Calculated properties

At the r2SCAN meta-GGA level, Ir₄Co₆AgRh (Fmm2) (remark: doubtful: it includes the strain energy of another functional's geometry) shows a formation energy referenced to the Pmm2 phases of Ir₂Co₃Ag and Ir₂Co₃Rh of 12.16 meV per atom.
At the PET-MAD-S 1.6 (machine-learned potential) level, Ru₂GeSi (P2₁) shows a ΔHf of -0.45 eV per atom.
At the DFT (PBEsol) level, Ag substituting for Pt in Ti3Pt (Pm-3n) (1 in 8) shows a density of states N(E) averaged over approximately EF ± 0.4 eV of 1.206 states/eV per atom.
According to optB88-vdW, a Si_As center in RbNaPtAs₂ (Cmcm) (1 of 16 replaced) (remark: doubtful: it includes the strain energy of another functional's geometry) has a ΔE_sub of 0.45 eV.
According to SCAN, SrMgBiI (R-3m) has a CBM effective mass of 0.35 m_0.
According to N12, ZnHg2Se3 (Cm) has a calculated energy band gap of 0.00 eV.
At the HSE06 hybrid DFT level, a (110)-oriented surface of Au₂CuSn₄ (C2/m) (11.6 Å slab) shows a density of states N(E) averaged over approximately EF ± 0.2 eV of 0.346 states/eV per atom.
At the HSE06 hybrid DFT level, Ga2AlAs2Sb (Imm2) shows a Voigt–Reuss–Hill shear modulus of 41.27 GPa, a VRH Young's modulus of 102.4 GPa, a Hill-averaged Poisson ratio of 0.240, a longitudinal wave speed cL in a polycrystal of 4.977 km/s, a transverse elastic wave velocity in the polycrystal of 2.911 km/s and a θD from the mean sound velocity of 329.2 K.
At the r2SCAN meta-GGA level, a (110)-oriented surface of Hf₂CN (P4/nmm) (9.1 Å slab) (remark: doubtful) shows an electron work function of 2.74 eV.
At the r2SCAN+SOC level, the (100) surface of CaTl2Br4 (C2/m) (6.1 Å film) shows an electron affinity of 2.87 eV.
According to DFT (PBEsol), a (100)-oriented surface of SrScP (P4/nmm) (22.9 Å slab) has a γ_surf of 0.88 J/m^2.
At the r2SCAN meta-GGA level, a (100)-oriented surface of LaPdAuSn₂ (P4/nmm) (6.9 Å slab) shows an average nearest-neighbour interatomic distance of 2.810 Å, a film thickness t from the outermost nuclear positions of 5.216 Å and a shortest interatomic distance d_min of 2.618 Å.